First-principles data

DFT (r2SCAN) run on beta-germanium nitride (#176), (0001) face, Ge3N4-terminated, with Ge3N4 beneath finished: surface energy per unit area = 2.3 J/m^2
DFT (r2SCAN) run on lead aluminate (#40), (120) face, terminated by half a plane of O, with O and Al beneath finished: surface energy per unit area = 1.4 J/m^2
DFT (r2SCAN) run on NaInS2 (R-3m), (10-14) surface, ending in S over NaIn finished: surface energy per unit area = 0.3 J/m^2
DFT (r2SCAN) run on HoKO12P4 (#15), (110) face, O-terminated, with Ho beneath finished: surface energy per unit area = 0.6 J/m^2
r2SCAN+U run on Cl9RbW3 (#147), (0001) face, Rb-terminated, with 6 Cl beneath finished: surface energy per unit area = 0.1 J/m^2
DFT (r2SCAN) run on AuKS5 (#72), (010) face, terminated by half a plane of K, with AuS2 beneath finished: surface energy per unit area = 0.2 J/m^2
DFT (r2SCAN) run on Al3AuFe2 (#123), (001) face, terminated by half a plane of Au, with Al beneath finished: surface energy per unit area = 1.1 J/m^2
DFT (r2SCAN) run on mercury (#191), (10-10) face, Hg-terminated, with Hg beneath finished: surface energy per unit area = 0.2 J/m^2